Computed values

Q: What does optB86b-vdW give for the AbbA BccB-to-AbbA CaaC sliding path of the S-Ga-Ga-Se-Se-Ga-Ga-S (bottom to top) Ga2SSe bilayer of GaSe-type layers (sites lettered from the bottom, anions in capitals) (remark: not checked against measurements; sensitive to the choice of valence shells)?
A: The Eb is 19.00 meV Å⁻², the activation energy for interlayer sliding is 13.03 meV per unit cell, the E_barrier/A for interlayer sliding is 1.108 meV Å⁻² and the critical shear stress for interlayer sliding is 263 MPa.